Formula & Space group & System & Theory & Mean linear thermal expansion from 300 K to 1200 K in dynamics under a potential corrected by DFT [10⁻⁶/K] \\
\hline
Sc₆IrO₁₂ & No. 148 & - & PET-OMat corrected by r²SCAN, by classical dynamics & 10.6 \\
HfGeO₄ & No. 141 & temperature: 1200 & PET-MAD corrected by r²SCAN, by classical dynamics & 5.2 \\
Ti₂VO₅ & No. 15 & - & PET-OMat corrected by r²SCAN, by classical dynamics & 8.7 \\
rutile SnO₂ & - & temperature: 1200 & PET-MAD corrected by r²SCAN, by classical dynamics & 6.5 \\